| formula | symmetry | system | theory | remark | largest shift of a host atom [Å] |
|---|---|---|---|---|---|
| Zr5V2C2N5 | P1 | neutral N vacancy (site 2 of 5), 28-atom cell | r2SCAN | doubtful: the cells may differ in a second way, such as a distortion that only some of them made, so their differences needn't come from the stated change | 0.142 |